DFT results

With PBEsol at r2SCAN's lattice, we obtain for B on Si's site next to Ga on Si's site in diamond cubic Si (Fd-3m) (charge 0, C3v symmetry, local vibrational mode: the only one, 2-fold degenerate) (remark: the structure may be metastable in r2SCAN; the ground state's spin is unsure; the structure changed as it relaxed) a harmonic wavenumber for a supercell of 64 lattice sites with single-k-point sampling of 650 cm^-1.